Mo2TaW (space group Cmmm) / PBEsol / density of states within about 0.2 eV of the Fermi energy 0.427 states/eV per atom / ⟨v_F⟩ 7.407 10⁵ m/s / Hill shear modulus 120.0 GPa / Hill Young's modulus E_H 313.7 GPa / unscreened plasma energy averaged over polarisation directions 7.082 eV / ρ_0λ averaged over transport directions 9.019 10⁻¹⁶ Ω m²
Hf2MoIn (space group Cmmm) / MS-PBEl / calculated energy gap 0.0 eV
NaRbSb2Zn2 (space group P-3m1) / r2SCAN+D4 (remark: doubtful: it includes the strain energy of another functional's geometry) / formation energy -0.4 eV atom⁻¹
AuGaSe2 (space group P-4m2) / PBEsol (remark: without LO-TO splitting) / highest-frequency Γ mode without LO–TO splitting 242 cm^-1
HfMoNb2 (space group P4/mmm), +1.5% shear, axes [001] and [100] / PBEsol / density of states within about 0.2 eV of the Fermi energy 1.198 states/eV per atom / ⟨v_F⟩ 4.267 10⁵ m/s / E(ε) − E(0) 0.501 meV/atom / shear stress τ 0.555 GPa
Cl6CsPb2Rb (space group Pmn2_1), constrained to the CsRbPb2Br6 lattice / r2SCAN / mean high-frequency relative permittivity 2.927 / long-wavelength index of refraction (isotropic average) 1.711
MgCN2 (space group R-3m), -0.5% biaxial strain in the (11-20) plane / r2SCAN / E(ε) − E(0) 0.645 meV/atom / mean biaxial stress (tension positive) -1.578 GPa
AlAsO6Sr2 (space group Fm-3m), uniaxial strain ε = +2% along [111] / PBEsol / E(ε) − E(0) 4.575 meV/atom / σ (uniaxial, tension positive) 7.016 GPa
TaSn2S2Se4 (space group P3m1) / rVV10 / incompressibility 37 GPa
Ba3Bi2FeO9 (space group P-3m1) / AM05+U / density of states within about 0.4 eV of the Fermi energy 0.083 states/eV per atom / degree of spin polarisation around E_F -38.96 % / highest spin moment of any atom 4.152 μ_B
CaO2P2Sc2Sr (space group Pm) / rVV10 / formation energy -2.2 eV atom⁻¹
BNaO2 (space group Cc) / HSE06 / calculated energy gap 6.0 eV
Ru2Pt3 (space group R-3m), +2.4% biaxial strain in the (0001) plane / PET-OMat-S (machine-learned potential) (remark: without LO-TO splitting) / highest-frequency Γ mode without LO–TO splitting 241 cm^-1
Al2In2NP3 (space group Pmm2), uniaxial strain ε = +1.5% along [010] / PBEsol / V/N 20 Å^3/atom
Cd2Mg2Se3Te (space group Pm) / SCAN / calculated energy gap 1.4 eV
Ba2Ca6LaSr3 (space group I4mm) / HSE12s / density of states within about 0.4 eV of the Fermi energy 1.341 states/eV per atom